Simulation summary

Cs2AgPdF6 (Fm-3m, cubic) was studied in r2SCAN, where its calculated E_CBM − E_VBM in the gapped spin channel equals 1.93 eV. TaCu2Zn (P4/mmm) was studied in r2SCAN, where its ε_2 at 0.5 eV excluding the intraband (Drude) term equals 53, its ε_2 at 0.75 eV excluding the intraband (Drude) term equals 44, its ε_2 at 1 eV excluding the intraband (Drude) term equals 25, its ε_2 at 1.25 eV excluding the intraband (Drude) term equals 13, its ε_2 at 1.5 eV excluding the intraband (Drude) term equals 8.6 and its ε_2 at 2 eV excluding the intraband (Drude) term equals 6.4. Within r2SCAN+U, MgCo4O8 (R3m, rhombohedral) is found to have a largest on-site spin moment (sphere-integrated) of 2.45 μB. Within r2SCAN, La2B3Br (P-6m2, hexagonal) is found to have a density of states at the Fermi level of 0.45 per eV per atom. Within r2SCAN, NiCu2 (P-3m1, trigonal) is found to have an elastic tensor component C11 of 316 GPa, an elastic tensor component C12 of 131 GPa, an elastic tensor component C13 of 108 GPa, an elastic tensor component C33 of 331 GPa, an elastic tensor component C44 of 59.2 GPa and an elastic tensor component C14 of -33.5 GPa. Within r2SCAN, IrIn3Sn (C2/m, monoclinic) is found to have a σ_abs/V for a small spherical nanoparticle in water at λ = 400–700 nm of 15 μm²/μm³ and a σ_abs/V for a small spherical nanoparticle in water at λ = 700–1350 nm of 4.4 μm²/μm³. Within r2SCAN, Rb3Nd(BO3)2 (P-3m1, trigonal) is found to have a V/N of 16.9 A^3/atom. scheelite-type sodium periodate was studied in r2SCAN, where its density of states effective mass for electrons equals 0.57 m_e, its conduction band effective density of states N_c at room temperature equals 1.1e+19 per cm³, its spacing of the two lowest CBs equals 1.72 eV, its m_h* equals 8.8 m_e, its valence-band density-of-states effective mass equals 22 m_e and its hole effective density of states (Nv) at room temperature equals 2.6e+21 per cm³.